Simulation summary

formula, space group, case, functional, result
In2GaAs3, I-4m2, -, DFT-r2SCAN, density 5.469 g/cm³; mean nearest-neighbour (NN) spacing 2.561 Å; lattice constant a 4.217 Å; unit-cell parameter c 17.90 Å; average distance from As to its 4 nearest neighbors 2.584 Å
barium calcium zirconium oxide BaCaZr₂O₆, "Amm2, no. 38", -, DFT-r2SCAN, density 5.215 g/cm³; mean nearest-neighbour (NN) spacing 2.162 Å; lattice constant a 8.299 Å; b-axis lattice constant 5.864 Å; unit-cell parameter c 5.965 Å; average distance from Zr to its 6 nearest neighbors 2.092 Å
Ag2Cu2NiPdSn2, Pm, 1 + 1 superlattice, DFT-PBEsol, density 10.11 g/cm³; mean nearest-neighbour (NN) spacing 2.690 Å; lattice constant a 4.998 Å; b-axis lattice constant 4.452 Å; unit-cell parameter c 5.505 Å; angle β between the conventional lattice vectors a and c 91.32 degrees
barium tantalum oxide BaTaO₃, "Pm3̄m, no. 221", -, DFT-PBEsol, density 8.969 g/cm³; mean nearest-neighbour (NN) spacing 2.208 Å; lattice constant a 4.078 Å; average distance from Ta to its 6 nearest neighbors 2.039 Å
Ag4CoCuSn2, Pm, 1 + 1 superlattice, DFT-PBEsol, density 9.911 g/cm³; mean nearest-neighbour (NN) spacing 2.666 Å; lattice constant a 5.321 Å; b-axis lattice constant 4.463 Å; unit-cell parameter c 5.583 Å; angle β between the conventional lattice vectors a and c 90.47 degrees
magnesium zinc cadmium oxide MgZnCd₂O₄, "Cm, no. 8", "m/n superlattice, m = 1, n = 1", DFT-PBE, density 5.421 g/cm³; mean nearest-neighbour (NN) spacing 2.052 Å; lattice constant a 12.48 Å; b-axis lattice constant 3.466 Å; unit-cell parameter c 6.064 Å; angle β between the conventional lattice vectors a and c 117.9 degrees
aluminum gallium phosphide Al₂GaP₃, "P3m1, no. 156", -, DFT-PBEsol, density 2.946 g/cm³; mean nearest-neighbour (NN) spacing 2.363 Å; lattice constant a 3.862 Å; unit-cell parameter c 9.455 Å; average distance from Al to its 4 nearest neighbors 2.366 Å
Pd1 Pt1 Se2 Te2, "P2, no. 3", "m/n superlattice, m = 2, n = 2", DFT-PBEsol, density 9.001 g/cm³; mean nearest-neighbour (NN) spacing 2.577 Å; lattice constant a 4.997 Å; b-axis lattice constant 7.786 Å; unit-cell parameter c 6.778 Å; angle β between the conventional lattice vectors a and c 91.15 degrees